Calculated properties

Within PBEsol ΔSCF on r2SCAN+rVV10 geometries, a C atom (bonded to 2 H, O and C) of intact adsorbed EtOH on hydroxylated monoclinic (-111) HfO2 with surface densities of 2.3 × 10¹⁴ cm⁻² terminal OH, 2.3 × 10¹⁴ cm⁻² bridging OH and 2.3 × 10¹⁴ cm⁻² H2O (coverage 0.76 per nm²) (remark: not checked against measurements) is found to have a core-level C 1s binding-energy shift relative to C bonded to 2 H, O and C in gaseous EtOH of -0.48 eV.